With PET-OMat-S (machine-learned potential), we obtain for HfVO4 [Pmn21] a V/N of 13.0 A^3/atom.